{"formula": "α-cristobalite SiO2(101) with 4.9 single silanols per nm²", "case": "band of the skeletal bend at CH bonded to two C and Ru (mixed with the antisymmetric Ru-C stretch of CH bonded to two C and Ru; the higher in wavenumber of 2 such; one mode per cell) at the reacting site after the step Ru(chd)(CO)3 → Ru(chd)(CO)2* + CO (chd = 1,3-cyclohexadiene), 1.6 nm² cell", "xc": "r2SCAN+rVV10", "remark": "not checked against measurements; the product may have lower forms", "infrared intensity (per cell, field normal to the surface) [km/mol]": 0.3}